## AsCuFr (C2/m), (110) facet, t_film = 11.9 Å
HSE results
conduction band minimum below the vacuum level: 3.64 eV

## AgSScSe2Sr (Cmcm), (110) facet, t_film = 3.8 Å
MS1 results
conduction band minimum below the vacuum level: 3.41 eV

## Ag5BrF4 (I4/m), (100) facet, t_film = 3.9 Å
GGA-PBEsol results
conduction band minimum below the vacuum level: 5.10 eV

## AsBa2GaSn (P2_1/m), (100) facet, t_film = 7.5 Å
HSE results
conduction band minimum below the vacuum level: 2.85 eV